Computed values

1. orthorhombic Y2Se3 (Fddd), on the lattice of Y2S3: DFT (PBEsol) lowest optical phonon at the zone centre (negative if imaginary) 42.55 cm⁻¹